With DFT (r2SCAN), we obtain for orthorhombic Cu5Ti5Ta4NbO25 [Pnma] a heat of formation of -2.64 eV/atom.
Calculations on triclinic BaZrNbSe5 [P1] with DFT (r2SCAN) yield an atomic volume of 29.0 Å³ per atom.
Calculations on CuFeIn2O5 [P-6m2] with r²SCAN+U+rVV10 yield a heat of formation of -1.63 eV/atom.
Calculations on chondrodite Mg5Si2O8F2 with DFT (r2SCAN) yield a magnetic moment of 0.00 μ_B/atom.